Calculated properties

Q: What does DFT (r2SCAN) give for cubic BeZn3S4 (P-43m) (uniaxially strained by -0.8% along [001])?
A: The average volume per atom is 18.1 A^3/atom.

Task: estimate the MACE-MPA-0 (machine-learned potential) result for GeSi7 (P-43m) (+2.4% uniaxial strain along [111]).
Answer: average volume per atom 21.1 A^3/atom

Task: estimate the DFT (PBEsol) result for rhombohedral ordered InAs0.75Sb0.25 (R3m).
Answer: average volume per atom 29.8 A^3/atom

Q: What does DFT (r2SCAN) give for sulvanite-type Cu3VTe4 (P-43m)?
A: The average volume per atom is 25.8 A^3/atom.

Task: estimate the r2SCAN+rVV10 result for hexagonal MoNi2 (P6/mmm).
Answer: average volume per atom 11.9 A^3/atom

Q: What does MACE-MPA-0+D3(BJ) (machine-learned potential) give for monoclinic Zn3AsCl2I (Pm)?
A: The average volume per atom is 26.9 A^3/atom.

Task: estimate the DFT (PBEsol) result for cubic Zr3SnO (Pm-3m).
Answer: average volume per atom 17.7 A^3/atom

Q: What does PET-OMat-S (machine-learned potential) give for orthorhombic ordered AlAs0.25Sb0.75 (Amm2) (at p = 1 GPa)?
A: The average volume per atom is 28.0 A^3/atom.